amorphous In-Ga-Zn oxide (In:Ga:Zn = 5:1:6), O atom (bonded to 4 In; 3.12 Å from the defect) at an O vacancy (charge 0; the missing O was bonded to 2 In and 2 Zn; nearest metals In at 1.7 Å, Zn at 1.7 Å, In at 2.4 Å, Zn at 2.7 Å and Zn at 3.1 Å); HSE06 on r2SCAN geometries (remark: such values missed their lab check; a learned potential made the glass; the sign means little, as η is near 1); ¹⁷O quadrupolar coupling constant C_Q: 1.86 MHz